Crystal  Symmetry  Case  Functional  Cohesive energy [eV per atom]  measured
FeB-type HfSi  -  on the r2SCAN structure  RPA  6.15  -
Mn3Ta2O8  I41/a  -  r2SCAN+rVV10  6.45  -
cubic LaV₂Al₂₀  Fd3̄m  -  r2SCAN  3.93  -
tetragonal Fe₂B  -  -  r2SCAN  5.42  -
orthorhombic CsLiSO₄  Pnma  -  r2SCAN  4.40  -
cubic Bi₄Ge₃O₁₂  I4̄3d  -  r2SCAN+rVV10  4.63  -
orthorhombic LaNiC₂  Amm2  -  r2SCAN+rVV10  6.50  -
tetragonal Co₂B  I4/mcm  -  r2SCAN  5.40  -
B33 ZrNi  -  -  r2SCAN  5.63  cohesive energy 5.88 eV per atom (B33 (CrB type))
double perovskite Ba₂NiWO₆  -  -  r2SCAN+rVV10  6.18  -
C15 HfCo2  Fd-3m  on the r2SCAN structure  RPA  5.19  -
otavite (CdCO₃)  -  on the r2SCAN structure  RPA  4.59  -
orthorhombic BaCO₃  Pnma  -  r2SCAN+rVV10  6.19  -
hexagonal ScOs₂  P6₃/mmc  -  r2SCAN  7.18  -
tetragonal CeRu₂Si₂  I4/mmm  -  r2SCAN  6.12  -
hexagonal Hg₃AsS₄Cl  P6₃mc  -  r2SCAN  2.26  -